Computed values

AgTlO2 (space group R-3m), (11-20) slab, 12.0 Å film / HSE03 / computed energy gap 0.53 eV
Sr3CaRh2Ag2N2 (space group Fmmm) / r2SCAN meta-GGA / mean atomic volume 21.5 Å^3/atom
MoMn2B4 (space group Immm), (100) surface, 6.0 Å film / HSE06 hybrid DFT (remark: doubtful) / vacuum work function 4.90 eV
Ni9Ga3B2C (space group P-3m1) / HSE06 hybrid DFT / near-Fermi-level density of states (DOS, window half-width ≈ 0.4 eV) 0.348 states/eV per atom
SnGe (space group P21), (001) slab, 15.1 Å film, hydrogen-capped / r2SCAN+D3(BJ)-ATM / electron affinity 4.21 eV
WCrFeAl (space group F-43m), (110) slab, 6.2 Å film / HSE06 hybrid DFT / net magnetization 1.16 μB per atom
BaNiCu2 (space group R-3m) / HSE06 hybrid DFT / near-Fermi-level density of states (DOS, window half-width ≈ 0.2 eV) 0.367 states/eV per atom / Fermi-surface average of vF 6.407 10⁵ m/s
Mo4S7Te (space group Cm), neutral missing S atom (site 4 of 7), 24-atom cell, from the pure elements / SevenNet-0+D3(BJ) (machine-learned potential) / E_form 3.20 eV